Simulation summary

monoclinic FLa₂NSe [C2/m, #12] | HSE06 hybrid DFT | lattice parameter a 13.64 angstrom | lattice parameter b 4.069 angstrom | c-axis lattice parameter 9.901 angstrom | mass density 5.845 g/cm^3 | average nearest-neighbor distance ⟨d_NN⟩ 2.533 angstrom | ∠(a, c) of the conventional cell 126.3 degrees
tetragonal AlGaLaY [I4̄m2, #119] | HSE06 hybrid DFT | density of states within about 0.4 eV of the Fermi energy 0.318 states/eV per atom
CuAs7PS7Br [P21/c] | r²SCAN+D3(BJ) | E_f -0.27 eV atom⁻¹
tetragonal AlBaFSi [P4/nmm, #129] | HSE06 hybrid DFT | calculated ε(lowest unoccupied) − ε(highest occupied) 0.169 eV
rhombohedral As₂Ga₆InP₅ [R3m, #160], neutral vacant Ga site (VGa) (site 3 of 6), 42-atom supercell | r2SCAN meta-GGA | average outward breathing displacement of the defect's nearest neighbours -0.578 angstrom | largest displacement of a host atom 2.151 angstrom
orthorhombic GeSiSn(010) slab [Imma, #74], 8.4-Å-thick slab passivated with hydrogen | GAM | IP 3.93 eV
tetragonal AgIn₅Y [P4/mmm, #123], Cd on the In site (CdIn) (12-fold site), site fraction 1/20 | HSE06 hybrid DFT | density of states within about 0.4 eV of the Fermi energy 0.356 states/eV per atom
tetragonal Fe₂Si [P4/mmm, #123] | GGA-PBEsol | calculated band-gap energy 0.00 eV
monoclinic Ag₂Ca₄Sr(100) slab [P2₁/m, #11], film 7.7 angstroms in thickness | MS0 (remark: doubtful: it includes the strain energy of another functional's geometry) | surface energy γ 0.57 J m⁻²
tetragonal CaCo₂GeSi [I4mm, #107], In on the Ge site (InGe), 20% In substitution | r2SCAN meta-GGA | density of states within about 0.4 eV of the Fermi energy 0.451 states/eV per atom
rhombohedral In₄Y₃ [R3̄, #148] | mBEEF | density of states within about 0.4 eV of the Fermi energy 0.624 states/eV per atom
Ba3SSe2 [P-3m1], neutral Se vacancy, 24-atom cell | HSE06 hybrid DFT (remark: doubtful: the moment doesn't fit the electron count, so bands are partly filled on this k-mesh) | calculated largest gap near E_F 1.713 eV | calculated ε(lowest unoccupied) − ε(highest occupied) 0.000 eV | net μ_spin per cell 1.5 μB | maximum site-projected spin moment 0.017 μB
Ag₂FeLa₅, (010)-cut slab, about 12 Å thick, orientation given in the ordered crystal's axes, with yttrium in place of the outermost lanthanum | HSE06 hybrid DFT | density of states within about 0.2 eV of the Fermi energy 0.778 states/eV per atom
monoclinic Ir₇Rh₃(010) slab [C2/m, #12], film 3.8 angstroms in thickness | GGA-PBEsol | density of states within about 0.2 eV of the Fermi energy 1.995 states/eV per atom
trigonal BiSb₅Te₉ [P3m1, #156], neutral vacant Sb site (VSb) (site 3 of 5), 45-atom supercell | r²SCAN+D3(BJ) (remark: doubtful: the moment doesn't fit the electron count, so bands are partly filled on this k-mesh) | net μ_spin per cell 1.261 μB | maximum site-projected spin moment 0.086 μB
monoclinic InLaO₄Rb₂ [P2/m, #10] | HSE06 hybrid DFT | atomic volume 17.6 Å³ per atom